Calculated properties

| crystal | space group | theory | theoretical smallest direct gap [eV] | experiment |
|---|---|---|---|---|
| ordered GaAs<sub>0.6</sub>Sb<sub>0.4</sub> | #119 | HSE06 | 0.863 | GaAs0.6Sb0.4 (alloy, F-43m): band gap = 0.95 eV (298 K, E0 transition; flash-evaporated films and bulk samples, optical measurement) |